DFT results

We ran r2SCAN+rVV10 on Nb_Ga in GaAlSb₂ (P-4m2, tetragonal) (atomically ordered alloy) and found that its closest niobium–antimony distance, charge state +1 is 2.72 Å, its Nb displacement from the ideal lattice site, charge state +1 is 0.06 Å, its closest niobium–antimony distance, charge state 0 is 2.75 Å and its Nb displacement from the ideal lattice site, charge state 0 is 0.04 Å.